DFT results

At the r2SCAN+rVV10 level, one CH4 molecule in non-crystalline SiO2 (guest at the saddle point in one glass model's migration bottleneck, inside a ring with 7 Si and 7 O members, centred 2.02 Å from the nearest atom before gas insertion, tightest contact H to O 1.96 Å) (remark: a learned potential made the glass) shows a highest harmonic frequency of the guest (host atoms fixed) of 3370 cm⁻¹, a guest harm. vib. freq. (2nd highest, glass fixed) of 3250 cm⁻¹, a 3rd largest harmonic wavenumber of the guest species with the host immobilized of 3200 cm⁻¹, a harmonic vibrational frequency of the guest's 4th highest mode with the glass atoms frozen of 3090 cm⁻¹, a harmonic vibrational frequency of the guest's 5th highest mode with the glass atoms frozen of 1580 cm⁻¹ and a harmonic vibrational frequency of the guest's 6th highest mode with the glass atoms frozen of 1560 cm⁻¹.